First-principles data

Compound & Symmetry & System & Functional & Result \\
\hline
triclinic HgCu$_{2}$Br$_{3}$I & P1 & Cl$_{\mathrm{I}}$, 1 in 5 & PBEsol & calculated widest gap near the Fermi level 0.308 eV; calculated gap between filled and empty levels 0.308 eV \\
rhombohedral AlGa$_{7}$P$_{8}$ & R3m & neutral V$_{\mathrm{P}}$ (site 1 of 8), 48-atom cell, from the pure elements & r2SCAN & defect formation energy 3.94 eV \\